First-principles data

| Crystal | Symmetry | System | Theory | Remark | Result |
|---|---|---|---|---|---|
| Ti4NbGa3(101) surface | I4/mcm | 9.0 Å film | HSE06 | doubtful: it includes the strain energy of another functional's geometry | surface energy 2.0 J/m2 |
| Mn2Cr3AlS8 | R-3m | - | PBEsol | - | largest spin moment on one atom 3.898 μB |
| TaW5Mo6 | Immm | - | EAM (force field) | - | lowest optical phonon at the zone centre (negative if imaginary) 113.0 cm⁻¹ |
| HfCuGe2 | P4/nmm | - | r2SCAN | - | density of states within about 0.2 eV of the Fermi level 0.367 states/eV per atom |